{"formula": "Cr3GaTiSe8", "sg": "R3m, #160", "case": "neutral Ti antisite on the Cr site, 26-atom supercell", "xc": "Hartree-Fock", "total spin magnetic moment of the cell [Bohr magnetons]": 16, "largest local spin magnetic moment μ_spin [Bohr magnetons]": 3.215}
{"formula": "CaPbF6", "sg": "Fm-3m, #225", "case": "In substituting for Pb, 1 out of 4", "xc": "r²SCAN", "total spin magnetic moment of the cell [Bohr magnetons]": 1, "largest local spin magnetic moment μ_spin [Bohr magnetons]": 0.150}
{"formula": "Cs3Na3As2", "sg": "R-3m", "case": "Si substituting for As, 1 in 8", "xc": "PBEsol", "total spin magnetic moment of the cell [Bohr magnetons]": 1.034, "largest local spin magnetic moment μ_spin [Bohr magnetons]": 0.421}
{"formula": "MnAl", "sg": "Pm-3m, #221", "case": "Sn substituting for Mn, 1 out of 16", "xc": "PBEsol+SOC", "remark": "doubtful: the result may owe much to the strain of another method's geometry", "total spin magnetic moment of the cell [Bohr magnetons]": 36.76, "largest local spin magnetic moment μ_spin [Bohr magnetons]": 2.717}